{"compound": "AgCu2In", "space_group": "P3m1, No. 156", "method": "DFT (PBEsol)", "enthalpy of formation [eV/atom]": 0.19}
{"compound": "Y2HfTiO7", "space_group": "Cm, No. 8", "method": "DFT (r2SCAN)", "enthalpy of formation [eV/atom]": -3.65}
{"compound": "SnGeO2", "space_group": "P4/nmm", "method": "rev-vdW-DF2", "enthalpy of formation [eV/atom]": -1.33}
{"compound": "Ga5AlAs3Sb3", "space_group": "R3, No. 146", "method": "PET-OMat-S (machine-learned potential)", "enthalpy of formation [eV/atom]": -0.21}
{"compound": "Li13Al5", "space_group": "P-3m1, No. 164", "method": "DFT (PBE)", "remark": "doubtful: it includes the strain energy of another functional's geometry", "enthalpy of formation [eV/atom]": -0.13}
{"compound": "Re2Mo2S7Se", "space_group": "P3m1", "method": "PBE+D3(BJ)", "enthalpy of formation [eV/atom]": -0.67}
{"compound": "SrFBr", "space_group": "P6_3/mmc, No. 194", "method": "DFT (PBEsol)", "enthalpy of formation [eV/atom]": -3.13}
{"compound": "Ag2NiV2F14", "space_group": "C2/m, No. 12", "method": "PBE+U", "enthalpy of formation [eV/atom]": -2.37}
{"compound": "SnSrTi2O6", "space_group": "Amm2, No. 38", "method": "DFT (PBEsol)", "remark": "doubtful: it includes the strain energy of another functional's geometry", "enthalpy of formation [eV/atom]": -2.78}
{"compound": "In3AuP4", "space_group": "Pmmm, No. 47", "method": "SCAN", "remark": "doubtful: it includes the strain energy of another functional's geometry", "enthalpy of formation [eV/atom]": 0.28}
{"compound": "R-niobium pentoxide", "method": "AM05", "enthalpy of formation [eV/atom]": -2.68, "experiment": "Nb2O5 (phase not stated): formation enthalpy -1903.3 kJ/mol"}
{"compound": "TaWSi4", "space_group": "Cmmm", "method": "DFT (PBEsol)", "enthalpy of formation [eV/atom]": -0.47}